Simulation summary

## HgGeTe (Pnma, orthorhombic)
r2SCAN+rVV10 results
calculated bandgap: 0.00 eV

## InGa7O12 (P-1), (110) surface
r2SCAN meta-GGA results
surface energy σ: 0.61 J m⁻²

## murdochite-type MnMg6O8
r2SCAN meta-GGA results
volume per atom: 9.8 Å³ per atom

## NbAlO4 (C2/m, monoclinic)
r2SCAN meta-GGA results
E_f: -3.02 eV/atom